According to HSE, a film with its surfaces parallel to the (110) planes of W2PtPd3 (about 9 Å thick (on the ordered crystal's own axes), with Ag for the outermost Pd) has a calculated band gap of 0.0 eV.

According to HSE, RhCu5 in Cmmm has a calculated band gap of 0.0 eV.

At the HSE level, a film with its surfaces parallel to the (10-10) planes of Hf3RhPd2Al3 (about 12 Å thick (on the ordered crystal's own axes), with Ag for the outermost Pd) shows a calculated band gap of 0.0 eV.

According to HISS, PdZnF6 in R-3 has a calculated band gap of 4.9 eV.

According to HSE, Zr3NbC2N2 in R-3m has a calculated band gap of 0.0 eV.

According to r²SCAN, a film with its surfaces parallel to the (001) planes of Sc6Ag5Sn (about 7 Å thick ({110} on the underlying cubic axes), with Cd for the outermost Ag) has a calculated band gap of 0.0 eV.

At the r²SCAN level, the (100) facet of Cs4TeHI in I4mm (14.1 Å film) shows a calculated band gap of 1.6 eV.

According to GGA-PBEsol, the (11-20) facet of NiAs-type IrSb (8.0 Å film) has a calculated band gap of 0.0 eV.